Calculated properties

Calculations on SrTiO3 in the perovskite structure with 4 Ba and 4 Zr substituting for Sr and Ti, respectively, per 8 f.u. (one quasi-random cell, stress-free) with PBEsol (remark: not checked against measurements) yield an energy relative to 0.5 perovskite SrTiO3 + 0.5 perovskite BaZrO3 of 143.9 meV per formula unit.